The (010) surface of V$_{3}$C (space group Pnma, #62) (13.1 Å film) was studied in r²SCAN+rVV10, where its γ$_{surf}$ equals 3.6 J/m². The (010) surface of Ti2Ru (space group Cmcm) (6.6 Å film) was studied in PET-OMAD-S (machine-learned potential), where its γ$_{surf}$ equals 2.4 J/m².